DFT results

crystal & space group & case & theory & E_vac − EF [eV] \\
\hline
1T-Nb2CS2 & P-3m1 & (0001) surface & vdW-DF-cx & 5.70 \\
TiRhCu2 intermetallic & P4mm & (110) surface plane & r²SCAN+rVV10 & 4.72 \\
HfTiN & P-3m1 & (10-14) surface & r²SCAN & 3.67 \\
Ca2Rh3Zn intermetallic & R-3m & (0001) surface plane & r²SCAN & 2.81 \\
lanthanum palladium germanide (La2Pd5Ge2) & P4/mmm & (112) surface plane & r²SCAN & 3.88 \\
titanium tin oxide (Ti5Sn3O) & P6_3/mcm & (11-22) surface plane & r²SCAN & 4.01 \\
Pr2Pd2Ag intermetallic & P4/mbm & (201) surface plane & r²SCAN & 3.13 \\
TcRu3 intermetallic & P6_3/mmc & (10-10) surface plane & r²SCAN & 4.67 \\
scandium bismuth selenide (Sc3Bi2Se) & Fddd & (103) surface plane & r²SCAN+rVV10 & 3.73 \\
hexagonal Sb2Te & P-3m1 & (01-11) surface & r²SCAN+rVV10 & 4.28 \\
Ta2W3 intermetallic & P4/nmm & (001) surface plane & r²SCAN & 4.06 \\
NdCo9Si4 & I4/mcm & (110) surface & r²SCAN & 3.78 \\